DFT results

crystal, system, functional, remark, segregation energy relative to the most stable site in bulk Ir (negative = favourable) [eV]
P diffusion along the Σ3 (111)[1-10] symmetric tilt grain boundary in fcc Ir, -, GGA-PBEsol, the same calculation in r2SCAN missed its lab check, -0.20
Ti diffusion along the coincidence interface of Ir(111) with Ti-terminated TiN(111), "16:13 supercell match, relative rotation 13.9°, with the strain (0.8% and 0.8%) applied to TiN", r²SCAN, "this method missed its lab check; an idealized interface; metastable, as the host can rebuild around the defect", 0.18
interfacial diffusion of C at the Ir(111)/TaN(0001) coincidence interface with N-terminated WC-type TaN, "16:13 supercell match, relative rotation 13.9°, with the strain (2.7% and 2.7%) applied to TaN", GGA-PBEsol, the same calculation in r2SCAN missed its lab check; an idealized interface, -1.66
Zr diffusion along the coincidence-site-lattice interface between Ir(111) and O-terminated α-quartz SiO2(0001), "13:4 supercell match, relative rotation 13.9°, with the strain (-0.4% and -0.4%) applied to SiO2", RPBE, "the same calculation in r2SCAN missed its lab check; an idealized interface; metastable, as the host can rebuild around the defect; the defect probably lies lower away from the interface", -3.39